First-principles data

| crystal | space group | case | observed | method | remark | result |
|---|---|---|---|---|---|---|
| RbHS | P21/m | - | - | r2SCAN meta-GGA | - | static relative permittivity 5.8 |
| tetragonal Pt₄ZrHfMg₂ | #123 | - | - | HSE06 hybrid DFT | doubtful: it includes the strain energy of another functional's geometry | E_f -1.10 eV/atom |
| CsHS | P21/m | on the lattice of CsHSe | - | r2SCAN meta-GGA | - | theoretical energy gap 3.47 eV |
| cubic WHfK₂O₆ | #225 | - | - | HSE06 hybrid DFT | doubtful | hole effective mass mh* harmonically averaged over directions 1.504 mₑ |
| tetragonal AlHg₂CuTe₄ | #82 | - | - | HSE06 hybrid DFT | - | theoretical minimum direct band gap 0.962 eV; hole effective mass mh* harmonically averaged over directions 0.170 mₑ |
| HfZrBr8 | P2 | - | - | r²SCAN+D3(BJ) | - | average volume per atom 32.5 Å^3/atom |
| CsVSSe2 | P-1 | - | - | rSCAN | - | net spin moment 0.20 μB per atom |
| Sn2Cu | I4/mcm | - | - | optB86b-vdW | - | E_f -0.01 eV/atom |
| cubic Zn₃Ge | #221 | - | - | HSE06 hybrid DFT | without LO-TO splitting | ω_max(Γ) 154 cm^-1 |
| monoclinic ZrHfEu₂P₄ | #10 | - | - | r2SCAN meta-GGA | not the ground state | average volume per atom 21.5 Å^3/atom |
| Ti3Cu2Zn | P4/mmm | - | - | AM05 | - | near-Fermi-level density of states (DOS, window half-width ≈ 0.2 eV) 1.126 states/eV per atom; DOS spin polarization near EF -9.82 %; largest local magnetic moment (spin contribution) 0.627 μB |
| orthorhombic InPt₂Mg | #25 | - | - | HSE06 hybrid DFT | - | near-Fermi-level density of states (DOS, window half-width ≈ 0.2 eV) 0.227 states/eV per atom; mean magnitude of the group velocity on the Fermi surface 12.36 10⁵ m/s |
| orthorhombic SiC | #44 | - | SiC (3C, F-43m): formation enthalpy -62.7 kJ/mol (298 K) | r²SCAN-L | doubtful: it includes the strain energy of another functional's geometry | E_f 0.37 eV/atom |
| rhombohedral ordered AlP₀.₅Sb₀.₅ | #160 | - | - | vdW-DF2 | without LO-TO splitting | ω_max(Γ) 403 cm^-1 |
| rhombohedral GaIn₄P₃As₂ | #160 | +3% [112̄0] uniaxial strain, lateral dimensions fixed | - | HSE06 hybrid DFT | - | theoretical minimum direct band gap 0.513 eV |
| tetragonal ordered Hg₀.₆Zn₀.₄Te | #119 | under uniaxial strain of -1.2% in the [001] direction | - | r2SCAN meta-GGA | without LO-TO splitting | ω_max(Γ) 178 cm^-1 |
| orthorhombic AuIr₂ScB₂ | #65 | - | - | optB86b-vdW | doubtful: it includes the strain energy of another functional's geometry | E_f -0.31 eV/atom |
| cubic AgCuYCa | #216 | - | - | DFT-LDA | - | E_f -0.22 eV/atom |
| monoclinic Y₄SeS₃Te₂ | #5 | - | - | SevenNet-l3i5 (machine-learned potential) | - | E_f -1.84 eV/atom |
| trigonal Al₂Ga₂P₃As | #156 | - | - | r2SCAN meta-GGA | - | average volume per atom 21.0 Å^3/atom |
| monoclinic Zr₂HfGeO₈ | #12 | - | - | HSE06 hybrid DFT | - | theoretical energy gap 3.87 eV |
| RuB | Immm | - | - | HSE06 hybrid DFT | - | near-Fermi-level density of states (DOS, window half-width ≈ 0.2 eV) 0.235 states/eV per atom; mean magnitude of the group velocity on the Fermi surface 7.715 10⁵ m/s |
| orthorhombic MnPdLaGe₂ | #22 | - | - | HISS | - | average volume per atom 19.8 Å^3/atom |
| LaHS2 | P21/m | - | - | DFT (PBEsol) | without LO-TO splitting | ω_max(Γ) 2559 cm^-1 |